DFT results

| crystal | space group | theory | result |
|---|---|---|---|
| K2PaCl6 | P2_1/c, monoclinic | HSE06 hybrid DFT | calculated VBM–CBM gap 3.45 eV |
| RaCu4Se3 | Cmcm, orthorhombic | r2SCAN meta-GGA | magnetic moment per atom 0.00 μB per atom |
| (211)-oriented Mg3InN surface | Pm-3m, cubic | r2SCAN meta-GGA | surface energy per unit area 1.08 J/m² |
| ThRu2Si2 | I4/mmm, tetragonal | r2SCAN meta-GGA | incompressibility 175 GPa |